Calculated properties

DFT-LDA run on Li2TlI2Cl (space group I-42m) (remark: doubtful: the cell and its end members may not have kept one structure) finished: energy of mixing from Li2TlI3 and Li2TlCl3 in the P-4m2 structure = 28.79 meV/atom